barium calcium zinc arsenide BaCaZnAs<sub>2</sub> (Cmc2<sub>1</sub>), (110) surface plane, 12.5 Å slab / HSEsol / calculated min. direct gap 1.420 eV
Zr<sub>2</sub>TaC<sub>2</sub>N (P3m1), (11-20) surface plane, 8.1 Å slab / r2SCAN / γ<sub>surf</sub> 3.08 J/m²
intermetallic NbPt<sub>2</sub> (Immm), (110) surface plane, 6.8 Å slab / HISS / WF 4.84 eV
HfSn<sub>2</sub>S<sub>2</sub>Se<sub>4</sub>, freestanding sheet / r2SCAN / E<sub>vac</sub> − E<sub>VBM</sub> 6.24 eV
intermetallic Y<sub>3</sub>Rh<sub>2</sub>Au<sub>3</sub> (P-62m), (10-10) surface plane, 12.3 Å slab / PBEsol / average DOS within approximately ±0.2 eV of the Fermi level 0.438 states/eV per atom
thortveitite-type In<sub>2</sub>Ge<sub>2</sub>O<sub>7</sub>, Sr dopant on an In site, substituted fraction x = 1/6 / PBEsol / lattice parameter a 6.784 Å / b-axis lattice constant 8.961 Å / c 4.912 Å / mean dopant–neighbour distance over the 6 closest atoms 2.507 Å / relative change in mean atomic volume 2.247 %
LaIr2CoAl4 (R-3m), neutral Al vacancy (13-fold site), 32-atom cell, from the pure elements / r2SCAN / defect formation enthalpy ΔH<sub>f</sub> 3.75 eV
scandium indium sulfide ScIn<sub>3</sub>S<sub>6</sub> (P2<sub>1</sub>/m), (010) surface plane, 3.8 Å slab / HSE06 / electron affinity 4.51 eV